[r2SCAN+rVV10] (10-1)-oriented Pb2AcIClF5 surface in #5: specific surface energy = 0.5 J m⁻²
[r2SCAN meta-GGA] (100)-oriented HfTi2N3 surface in #12: specific surface energy = 1.3 J m⁻²
[r2SCAN meta-GGA] Ca5Zn3Ge4O16 in P-1, (010) surface: specific surface energy = 1.1 J m⁻²
[r2SCAN meta-GGA] (131)-oriented Au5Zn surface in #65: specific surface energy = 0.9 J m⁻²
[r2SCAN meta-GGA] (22-1)-oriented Mg4W3TeO16 surface in #5: specific surface energy = 0.8 J m⁻²
[DFT (PBEsol)] (001)-oriented Hf2TiOs2Pd2 surface in #139: specific surface energy = 1.8 J m⁻²
[r2SCAN meta-GGA] (1-11)-oriented Zn8Ga4NbSb3N16 surface in #1 (remark: may be polar): specific surface energy = 1.4 J m⁻²
[r2SCAN+rVV10] (0001)-oriented Ti13Se10S16 surface in #164: specific surface energy = 0.2 J m⁻²
[r2SCAN meta-GGA] (100)-oriented Zn2SnGeAs4 surface in #82: specific surface energy = 0.7 J m⁻²
[r2SCAN meta-GGA] CaNiAs2 in Cmcm, (101) surface, no spin: specific surface energy = 0.7 J m⁻²
[r2SCAN meta-GGA] LaAuO in P4/nmm, (101) surface: specific surface energy = 0.7 J m⁻²
[r2SCAN meta-GGA] (201)-oriented Hf2Sn surface in #12: specific surface energy = 1.6 J m⁻²